| Crystal | Symmetry | Case | Theory | Volume [Å³/atom] |
|---|---|---|---|---|
| ScZr5 | Cm | P = 1 GPa | MACE-MPA-0 (machine-learned potential) | 23 |
| CrFe2Ni9 | P4/mmm | - | MACE-MPA-0 (machine-learned potential) | 11 |